DFT results

## monoclinic zirconia, palladium incorporated on the zirconium sublattice, charge +1, spin 1/2, about C1 symmetry, nucleus: Zr with 7 O at 2.05 to 2.36 Å, 2.36 Å from the atom with the most spin
r²SCAN on HSE06 geometries results
remark: hardly checked against measurements for such a metal; a lower, rearranged state exists; the isotropic part lacks core polarization; in a test radical the isotropic part was over 25% off the all-electron value
b(⁹¹Zr) (axial hf coupling, A∥ = a + 2b): 0.42 MHz

## HZO (HfZrO4) (Pc, No. 7), cobalt incorporated on the hafnium sublattice, polar orthorhombic phase, Hf and Zr in alternate (001) planes, charge +1, spin 1, about C1 symmetry, nucleus: Zr with 7 O at 2.08 to 2.29 Å, 3.63 Å from the atom with the most spin
DD-PBE0 on HSE06 geometries results
remark: hardly checked against measurements for such a metal; a lower, rearranged state exists; the ground state is unsure; the isotropic part lacks core polarization
b(⁹¹Zr) (axial hf coupling, A∥ = a + 2b): -0.67 MHz